Calculated properties

We ran r²SCAN on Cs2TlVSe4 in No. 121 (-1.5% uniaxial strain parallel to [110]) and found that its lowest optical phonon at the zone centre (negative if imaginary) is 30.26 cm⁻¹. When ZnPdNiIn in No. 216 is calculated with HSE, the lowest optical phonon at the zone centre (negative if imaginary) is 120.4 cm⁻¹. We ran PET-MAD-S 1.6 (machine-learned potential) on CaYIr2Ga in No. 44 (under +4.5% shear between [001] and [100]) and found that its lowest optical phonon at the zone centre (negative if imaginary) is 83.89 cm⁻¹. When germanium disulfide in No. 186 is calculated with r²SCAN+D3(BJ), the lowest optical phonon at the zone centre (negative if imaginary) is 29.68 cm⁻¹. When K2HgSnSe4 in I-42m (+3% biaxial strain in the (001) plane) is calculated with r²SCAN, the lowest optical phonon at the zone centre (negative if imaginary) is 34.57 cm⁻¹. When InAlPSb in No. 156 is calculated with PET-OMat-S (machine-learned potential), the lowest optical phonon at the zone centre (negative if imaginary) is 47.91 cm⁻¹, the mean lattice thermal conductivity at 300 K is 23.21 W/(m K), the lattice thermal conductivity across the c axis at 300 K is 24.01 W/(m K), the lattice thermal conductivity along the c axis at 300 K is 21.61 W/(m K) and the mean lattice thermal conductivity at 300 K with a single isotope of each element is 23.37 W/(m K). When AlB2N3 in No. 156 (under biaxial strain of +1% in the (11-20) plane) is calculated with r²SCAN, the lowest optical phonon at the zone centre (negative if imaginary) is 247.7 cm⁻¹, the mean lattice thermal conductivity at 300 K is 90.28 W/(m K), the lattice thermal conductivity across the c axis at 300 K is 99.01 W/(m K), the lattice thermal conductivity along the c axis at 300 K is 72.83 W/(m K) and the mean lattice thermal conductivity at 300 K with a single isotope of each element is 95.67 W/(m K). We ran PET-OMat-S (machine-learned potential) on CoTaO3 in R-3 and found that its lowest optical phonon at the zone centre (negative if imaginary) is 101.1 cm⁻¹. We ran LDA on Sn2S3Te in No. 156 and found that its lowest optical phonon at the zone centre (negative if imaginary) is 26.56 cm⁻¹. When TiCuAl in No. 194 is calculated with LDA, the lowest optical phonon at the zone centre (negative if imaginary) is 111.1 cm⁻¹. When BaLiSi in No. 194 is calculated with HSE, the lowest optical phonon at the zone centre (negative if imaginary) is 57.93 cm⁻¹. When LiNbIrGa in F-43m is calculated with GGA-PBEsol, the lowest optical phonon at the zone centre (negative if imaginary) is 184.6 cm⁻¹ and the birefringence (extraordinary less ordinary index) is 0.000. When ScIn2N3 in Cmc21 is calculated with PET-OMAD-S+D3(BJ) (machine-learned potential), the lowest optical phonon at the zone centre (negative if imaginary) is 64.68 cm⁻¹, the mean lattice thermal conductivity at 300 K is 37.77 W/(m K) and the mean lattice thermal conductivity at 300 K with a single isotope of each element is 37.93 W/(m K). When Zr2N2Te in No. 194 is calculated with PET-MAD-S 1.6 (machine-learned potential), the lowest optical phonon at the zone centre (negative if imaginary) is 62.96 cm⁻¹. We ran LDA on palladium diselenide in No. 14 (under biaxial strain of +1% in the (001) plane) and found that its lowest optical phonon at the zone centre (negative if imaginary) is 54.99 cm⁻¹. We ran HSE on TiNbRu2 in No. 123 (under +2.4% shear between [100] and [001]) and found that its lowest optical phonon at the zone centre (negative if imaginary) is 120.4 cm⁻¹. We ran r²SCAN on aluminum tantalate in No. 15 (remark: doubtful) and found that its lowest optical phonon at the zone centre (negative if imaginary) is 167.9 cm⁻¹, its mean electronic relative permittivity is 4.657 and its long-wavelength refractive index (mean over directions) is 2.158. When SiCl3 in No. 148 (at p = 2 GPa) is calculated with optPBE-vdW, the lowest optical phonon at the zone centre (negative if imaginary) is 48.22 cm⁻¹. When TaZr2Mo5 in No. 139 is calculated with PET-OMAD-S (machine-learned potential), the lowest optical phonon at the zone centre (negative if imaginary) is 105.3 cm⁻¹. When D03 Fe3Ga (under +2.25% shear between [001] and [110]) is calculated with GGA-PBEsol, the lowest optical phonon at the zone centre (negative if imaginary) is 203.9 cm⁻¹. When Si7C in No. 25 (+2.4% uniaxial strain parallel to [010]) is calculated with GGA-PBEsol, the lowest optical phonon at the zone centre (negative if imaginary) is 126.5 cm⁻¹. We ran PET-OMat-S (machine-learned potential) on CaAg2SnSe4 in I-4 and found that its lowest optical phonon at the zone centre (negative if imaginary) is 24.71 cm⁻¹. We ran HSE on Ag3Tl2BiO6 in C2/m and found that its lowest optical phonon at the zone centre (negative if imaginary) is 24.28 cm⁻¹. When In2Ga2AlAs5 in No. 44 is calculated with PET-OMAD-S+D3(BJ) (machine-learned potential), the lowest optical phonon at the zone centre (negative if imaginary) is 39.09 cm⁻¹, the mean lattice thermal conductivity at 300 K is 10.56 W/(m K) and the mean lattice thermal conductivity at 300 K with a single isotope of each element is 10.60 W/(m K).